SevenNet-0 (machine-learned potential) predicts that Fe4TiSi3 (P4/mmm, No. 123) has a shear modulus (VRH average) of 80.01 GPa, a VRH-averaged elastic modulus E of 220.4 GPa, a C11 of 404.0 GPa, a C12 of 223.0 GPa, a C13 of 254.8 GPa and a C33 of 422.8 GPa.
MACE-MPA-0+D3(BJ) (machine-learned potential) gives SnPtS3Se (Cm, No. 8) a shear modulus (VRH average) of 25.47 GPa, a VRH-averaged elastic modulus E of 65.67 GPa and a Poisson's ratio (Hill) of 0.289.
PET-OMAD-S (machine-learned potential) gives HfPtCuZn (F-43m, No. 216) a shear modulus (VRH average) of 19.58 GPa, a VRH-averaged elastic modulus E of 56.46 GPa, a C11 of 171.8 GPa, a C12 of 157.4 GPa, a C44 of 37.24 GPa and a Poisson's ratio (Hill) of 0.442.
PET-MAD-S 1.6 (machine-learned potential) gives BaSrRhGe (R3m, No. 160) a shear modulus (VRH average) of 7.56 GPa, a VRH-averaged elastic modulus E of 20.46 GPa, a C11 of 58.95 GPa, a C12 of 29.52 GPa, a C13 of 7.25 GPa and a C33 of 27.91 GPa.
PET-OMAD-S (machine-learned potential) predicts that ordered Na0.5Li0.5BeSb (P-3m1, No. 164) has a shear modulus (VRH average) of 19.75 GPa, a VRH-averaged elastic modulus E of 50.25 GPa, a C11 of 108.2 GPa, a C12 of 22.32 GPa, a C13 of 15.12 GPa and a C33 of 42.82 GPa.
PBEsol predicts that KMgAuSe2 (P2/c) has a shear modulus (VRH average) of 8.37 GPa, a VRH-averaged elastic modulus E of 22.31 GPa, a Poisson's ratio (Hill) of 0.333, a polycrystalline longitudinal sound velocity of 2.539 km s⁻¹, a transverse elastic wave velocity in the polycrystal of 1.270 km s⁻¹ and a Debye temperature (elastic) of 141.8 K.
MACE-MPA-0 (machine-learned potential) gives Sc2AuO2 (I4/mmm, No. 139) (remark: doubtful: it relaxed to a cell whose proportions differ from the given one's by over 8%) a shear modulus (VRH average) of 34.36 GPa, a VRH-averaged elastic modulus E of 89.48 GPa, a C11 of 131.7 GPa, a C12 of 66.60 GPa, a C13 of 48.86 GPa and a C33 of 98.76 GPa.
PET-MAD-S 1.6 (machine-learned potential) predicts that WCuAl4 (I4/mmm, No. 139) has a shear modulus (VRH average) of 53.92 GPa, a VRH-averaged elastic modulus E of 137.7 GPa, a C11 of 122.5 GPa, a C12 of 90.09 GPa, a C13 of 68.73 GPa and a C33 of 255.0 GPa.
MACE-MPA-0 (machine-learned potential) gives HfSi2O6 (Cm, No. 8) a shear modulus (VRH average) of 77.97 GPa, a VRH-averaged elastic modulus E of 204.7 GPa, a Poisson's ratio (Hill) of 0.313, a polycrystalline longitudinal sound velocity of 6.827 km s⁻¹, a transverse elastic wave velocity in the polycrystal of 3.564 km s⁻¹ and a Debye temperature (elastic) of 552.1 K.
PET-OMat-S (machine-learned potential) gives CaZr2Ni2 (I4/mmm, No. 139) a shear modulus (VRH average) of 33.32 GPa, a VRH-averaged elastic modulus E of 88.29 GPa, a C11 of 134.9 GPa, a C12 of 62.64 GPa, a C13 of 68.45 GPa and a C33 of 96.33 GPa.
LDA predicts that CuIn3P2Se2 (P-4m2, No. 115) has a shear modulus (VRH average) of 28.16 GPa, a VRH-averaged elastic modulus E of 74.58 GPa, a C11 of 116.7 GPa, a C12 of 37.94 GPa, a C13 of 58.54 GPa and a C33 of 92.70 GPa.
PBEsol predicts that ScZn3GaSe6 (R3m, No. 160) has a shear modulus (VRH average) of 21.29 GPa, a VRH-averaged elastic modulus E of 56.61 GPa, a C11 of 92.00 GPa, a C12 of 43.83 GPa, a C13 of 34.77 GPa and a C33 of 89.09 GPa.
PBEsol gives Nb3MoRu2 (P4/mmm, No. 123) a shear modulus (VRH average) of 77.45 GPa, a VRH-averaged elastic modulus E of 210.3 GPa, a C11 of 337.9 GPa, a C12 of 219.4 GPa, a C13 of 180.3 GPa and a C33 of 381.3 GPa.
HISS predicts that RbCdIrBr5Cl (P1, No. 1) has a shear modulus (VRH average) of 6.88 GPa, a VRH-averaged elastic modulus E of 18.06 GPa, a highest zone-center phonon frequency of the computed cell of 306.9 cm^-1, a formation energy referenced to the P312 phases of RbCdIrCl6 and RbCdIrBr6 of 0.215 meV/atom, a Poisson's ratio (Hill) of 0.313 and a polycrystalline longitudinal sound velocity of 2.371 km s⁻¹.
PET-OMat-S (machine-learned potential) predicts that YHfGe (P4/nmm, No. 129) has a shear modulus (VRH average) of 40.87 GPa, a VRH-averaged elastic modulus E of 105.4 GPa, a C11 of 116.6 GPa, a C12 of 79.86 GPa, a C13 of 49.24 GPa and a C33 of 159.2 GPa.
PBEsol gives ordered Hg0.5Zn0.5Se0.5Te0.5 (P3m1, No. 156) a shear modulus (VRH average) of 16.67 GPa, a VRH-averaged elastic modulus E of 44.91 GPa, a C11 of 68.24 GPa, a C12 of 38.42 GPa, a C13 of 33.50 GPa and a C33 of 95.81 GPa.
EAM (force field) gives TiAg2 (P4/nmm, No. 129) a shear modulus (VRH average) of 29.40 GPa, a VRH-averaged elastic modulus E of 80.15 GPa, a C11 of 149.2 GPa, a C12 of 53.97 GPa, a C13 of 88.31 GPa and a C33 of 118.6 GPa.
PET-OMat-S (machine-learned potential) predicts that Zr2AuAg (Pmm2) has a shear modulus (VRH average) of 31.47 GPa, a VRH-averaged elastic modulus E of 86.33 GPa, a Poisson's ratio (Hill) of 0.371, a polycrystalline longitudinal sound velocity of 3.885 km s⁻¹, a transverse elastic wave velocity in the polycrystal of 1.757 km s⁻¹ and a Debye temperature (elastic) of 217.9 K.
PET-OMAD-S+D3(BJ) (machine-learned potential) gives Mg2ZnS2Se (Cmc2_1, No. 36) a shear modulus (VRH average) of 17.75 GPa, a VRH-averaged elastic modulus E of 48.55 GPa, a Poisson's ratio (Hill) of 0.368, a polycrystalline longitudinal sound velocity of 5.107 km s⁻¹, a transverse elastic wave velocity in the polycrystal of 2.334 km s⁻¹ and a Debye temperature (elastic) of 280.2 K.
PBEsol predicts that ordered InP0.6As0.4 (R3m, No. 160) has a shear modulus (VRH average) of 29.61 GPa, a VRH-averaged elastic modulus E of 76.58 GPa, a C11 of 107.6 GPa, a C12 of 42.29 GPa, a C13 of 35.27 GPa and a C33 of 115.0 GPa.
PET-OMat-S (machine-learned potential) gives Pt5Rh (P-62m, No. 189) a shear modulus (VRH average) of 40.07 GPa, a VRH-averaged elastic modulus E of 113.6 GPa, a C11 of 322.9 GPa, a C12 of 200.6 GPa, a C13 of 180.0 GPa and a C33 of 308.0 GPa.
MACE-MPA-0 (machine-learned potential) predicts that Zr5Ga (P4/mmm, No. 123) has a shear modulus (VRH average) of 23.68 GPa, a VRH-averaged elastic modulus E of 65.60 GPa, a C11 of 137.6 GPa, a C12 of 54.64 GPa, a C13 of 92.42 GPa and a C33 of 105.7 GPa.
MACE-MPA-0 (machine-learned potential) gives CaAg2SiSeS3 (P1, No. 1) (remark: doubtful: it relaxed to a cell whose proportions differ from the given one's by over 8%) a shear modulus (VRH average) of 9.67 GPa, a VRH-averaged elastic modulus E of 26.62 GPa, a highest zone-center phonon frequency of the computed cell of 476.1 cm^-1, a formation energy referenced to the I222 phases of CaAg2SiSe4 and CaAg2SiS4 of 5.198 meV/atom, a Poisson's ratio (Hill) of 0.377 and a polycrystalline longitudinal sound velocity of 3.371 km s⁻¹.
MACE-MPA-0 (machine-learned potential) gives RbBaSrO6Br (R3m) a shear modulus (VRH average) of 22.68 GPa, a VRH-averaged elastic modulus E of 58.46 GPa, a Poisson's ratio (Hill) of 0.289, a polycrystalline longitudinal sound velocity of 4.126 km s⁻¹, a transverse elastic wave velocity in the polycrystal of 2.248 km s⁻¹ and a Debye temperature (elastic) of 284.9 K.